Calculated properties

C16H14O4S2 (P-1, #2) | r2SCAN+rVV10 shifted to the HSE06 gap | n(589 nm) at 44° from the b axis: 1.75 | principal refractive index at 589 nm (41° from a): 1.90 | principal index of refraction at λ = 589 nm with vibration direction 35° from c: 2.07
MnBa3Ge2O8 (P-3m1, #164) | r2SCAN+U | electron effective mass mn* (density of states): 0.39 m_e | effective density of states in the conduction band at 300 K: 6.1e+18 per cm³ | spacing of the two lowest conduction bands in the spin channel of the CBM: 1.03 eV | effective mass of holes: 3.3 m_e | mh* (DOS): 7.7 m_e | effective density of states for holes at T = 300 K: 5.4e+20 per cm³
cupric bromide (C2/m, #12) | r2SCAN+rVV10 | C46: -1.2 GPa
nickel dinitrate (Pmn21, #31) | r2SCAN+U | magnetic moment per atom: 0.0 μB/atom
Sc5Mg4Au (P4/mmm) | DFT (r2SCAN) | Im ε_inter at ħω = 0.5 eV: 42 | Im ε_inter at ħω = 0.75 eV: 28 | Im ε_inter at ħω = 1 eV: 20 | Im ε_inter at ħω = 1.25 eV: 18 | Im ε_inter at ħω = 1.5 eV: 19 | Im ε_inter at ħω = 2 eV: 16
La5CS4 (I4/m, #87) | DFT (r2SCAN) | Im ε_inter at ħω = 3 eV: 2.8 | Im ε_inter at ħω = 5 eV: 4.6
RhSr2N2 (I4/mmm, #139) | DFT (r2SCAN) | bare plasma frequency ωpl: 1.85 eV | root-mean-square Fermi velocity: 1.87 ×10⁵ m/s | product of electrical resistivity ρ and carrier mean free path λ: 34.5 ×10⁻¹⁶ Ω m² | minimum plasma energy ħω_p: 1.72 eV | maximum plasma energy ħω_p: 2.07 eV | product of resistivity and electron mean free path along the most favourable axis: 27.6 ×10⁻¹⁶ Ω m²
GaZnAu3Cu (P21/m, #11) | DFT (r2SCAN) | bare intraband plasma frequency ħω_p: 6.31 eV | minimum Drude plasma frequency over polarization directions: 6.12 eV | −ε′/ε″ (633 nm): 1.0 | solar absorptance of an opaque sample: 24 % | fraction of daylight transmitted by a 10-nm-thick film: 24 % | spectral width of the indefinite-permittivity range: 0.00 eV
strontium metagermanate (P-1, #2) | DFT (r2SCAN) | 4s orbital population per Ge atom (occupied states): 0.5 | centroid of the occupied Ge 4s PDOS (E_VBM = 0): -6.61 eV | 4p orbital population per Ge atom (occupied states): 1.0 | centroid of the occupied Ge 4p PDOS (E_VBM = 0): -3.48 eV | 2p orbital population per O atom (occupied states): 5.1 | centroid of the occupied O 2p PDOS (E_VBM = 0): -1.71 eV
rubidium germanium trichloride (P21/m, #11) | r2SCAN+rVV10 shifted to the HSE06 gap | nc(589 nm): 1.80 | refractive index nb at 589 nm: 1.86 | refractive index along a* (λ = 589 nm): 1.89
TiZnInGa (Pmmm) | DFT (r2SCAN) | average volume per atom: 17 Å³ per atom
CaScTiPt2 (I-4m2) | DFT (r2SCAN) | bare plasma frequency ωpl: 2.94 eV | root-mean-square Fermi velocity: 2.78 ×10⁵ m/s | product of electrical resistivity ρ and carrier mean free path λ: 17.2 ×10⁻¹⁶ Ω m² | minimum plasma energy ħω_p: 2.91 eV | maximum plasma energy ħω_p: 2.95 eV | product of resistivity and electron mean free path along the most favourable axis: 16.8 ×10⁻¹⁶ Ω m²
Sn4Mn4La3 (Immm, #71) | DFT (r2SCAN) | 5s orbital population per Sn atom (occupied states): 1.4 | occupied Sn 5s band center relative to the Fermi level: -7.77 eV | 5p orbital population per Sn atom (occupied states): 3.2 | occupied Sn 5p band center relative to the Fermi level: -2.44 eV
Ba8AuN2 (C2/m) | r2SCAN+rVV10 | shear modulus of elasticity: 3.5 GPa | E: 9.2 GPa | Poisson ratio: 0.31 | mass per unit volume: 3.89 g/cm^3 | bulk modulus: 7.8 GPa | universal anisotropy index A^U: 1.7
Ga2La3 (C2/c, #15) | DFT (r2SCAN) | shear modulus of elasticity: 21.9 GPa | E: 57.2 GPa | Poisson ratio: 0.31 | mass per unit volume: 6.54 g/cm^3 | bulk modulus: 48.7 GPa | universal anisotropy index A^U: 1.2
Mn2FeSbO6 (P21/c) | r2SCAN+U | electron effective mass in a direction tilted 9 degrees from the perpendicular to the ab plane: 1.8 m_e | conduction-band effective mass along b: 3.8 m_e | effective mass mn* for electrons 9° away from the a axis: 3.9 m_e
Co9FeV2 (P4/mmm, #123) | DFT (r2SCAN) | average volume per atom: 11 Å³ per atom
NbInF6 (R-3m, #166) | r2SCAN shifted to the HSE06 gap | refractive index in the long-wavelength limit: 1.71 | electronic dielectric constant: 2.91 | refractive index at 589 nm: 1.75 | optical birefringence (λ → ∞): 0.029 | birefringence at a wavelength of 589 nm: 0.034 | νd: 24
Th5GaSe4 (I4/m, #87) | r2SCAN+rVV10 | 4s orbital population per Ga atom (occupied states): 1.1 | occupied Ga 4s band center relative to the Fermi level: -6.07 eV | 4p orbital population per Ga atom (occupied states): 2.2 | occupied Ga 4p band center relative to the Fermi level: -1.55 eV | 6d orbital population per Th atom (occupied states): 2.8 | occupied Th 6d band center relative to the Fermi level: -3.07 eV
C12H16BrNO3 (P-1, #2) | r2SCAN+rVV10 | formation energy from the elements: -0.3 eV/atom
Ga2Au4Cu (R-3m, #166) | DFT (r2SCAN) | 3d orbital population per Cu atom (occupied states): 9.8 | occupied Cu 3d band center relative to the Fermi level: -2.79 eV | 5d orbital population per Au atom (occupied states): 9.6 | occupied Au 5d band center relative to the Fermi level: -4.99 eV | 4s orbital population per Ga atom (occupied states): 1.4 | occupied Ga 4s band center relative to the Fermi level: -7.26 eV
Pt2Pd5La4 (P2/m, #10) | DFT (r2SCAN) | shear modulus of elasticity: 26.2 GPa | E: 72.2 GPa | Poisson ratio: 0.38 | mass per unit volume: 9.90 g/cm^3 | bulk modulus: 96.6 GPa | universal anisotropy index A^U: 0.13
AuY5Se4 (I4/m, #87) | DFT (r2SCAN) | spectral width of the indefinite-permittivity range: 0.00 eV | average interband dielectric loss factor ε″ over the 800–2500 nm band: 27
ScMg2Co9 (R-3m) | DFT (r2SCAN) | closest Co–Co contact distance: 2.39 Å | Sc–Co nearest-neighbor distance: 2.78 Å | Mg–Co nearest-neighbor distance: 2.80 Å
VFeBeGa (F-43m) | DFT (r2SCAN) | 4p orbital population per Ga atom (occupied states): 2.4 | occupied Ga 4p band center relative to the Fermi level: -4.33 eV
Nb5TiC6 (C2/m, #12) | DFT (r2SCAN) | Ti 3d contribution to N(EF) in states per eV per Ti atom: 0.51 | Nb 4d contribution to N(EF) in states per eV per Nb atom: 0.50 | C 2p contribution to N(EF) in states per eV per C atom: 0.16
Nb2TaTi (F-43m, #216) | DFT (r2SCAN) | total DOS at the Fermi energy calculated with SOC: 1.42 per eV per atom | cohesive energy including spin-orbit coupling: 6.17 eV/atom
NbHTeSe (R3m, #160) | r2SCAN+rVV10 | avg. Bader vol. (Nb): 12.6 Å^3 | avg. Bader vol. (H): 4.8 Å^3 | avg. Bader vol. (Te): 30.5 Å^3 | avg. Bader vol. (Se): 27.0 Å^3
Sr3Li4Ge2N6 (C2/m, #12) | DFT (r2SCAN) | Pugh ratio (K/G): 1.55 | longitudinal elastic wave velocity (vl): 6.18 km/s | shear sound velocity: 3.64 km/s | mean sound velocity vm: 4.03 km/s | characteristic Debye temperature Θ: 512 K | theoretical minimum κL: 1.4 W m⁻¹ K⁻¹
MgLa5S8 (I-4, #82) | DFT (r2SCAN) | formation energy from the elements: -2.3 eV/atom
SnAg2Ca4 (R-3m, #166) | DFT (r2SCAN) | real part of the dielectric function at 633 nm: -7.6 | optical dielectric constant (imaginary part, 633 nm): 16
Sn2RhCa (Cmcm, #63) | DFT (r2SCAN) | electric field gradient (EFG) Vzz at calcium nuclei: -2.49 ×10²¹ V/m² | asymmetry parameter of the electric field gradient at Ca: 0.85 | Ca quadrupolar coupling constant CQ (absolute value): 2.46 MHz | highest-frequency Ca NQR line: 0.486 MHz | electric field gradient (EFG) Vzz at rhodium nuclei: -4.23 ×10²¹ V/m² | asymmetry parameter of the electric field gradient at Rh: 0.72